compound, method, remark, barrier height from the adsorbed reactant to the transition state [eV]
breakdown of Mo(CO)5 already adsorbed on molybdenum (111) into Mo(CO)4* and CO*, rev-vdW-DF2, this method missed its lab check, 0.13